r²SCAN+rVV10 gives BaRhH (P4/mmm) a volume of 18.7 Å³/atom.
r²SCAN+rVV10 predicts that Ag2PdBr6 (R-3) has a formation energy of -0.38 eV/atom.